At the DFT-PBEsol level, CsTlTcFCl5 (space group Imm2) (remark: doubtful: the cell and its end members may not have kept one structure) shows an enthalpy of mixing ΔH_mix from the I4mm end members Cs2TcFCl5 and Tl2TcFCl5 of 8.904 meV atom⁻¹.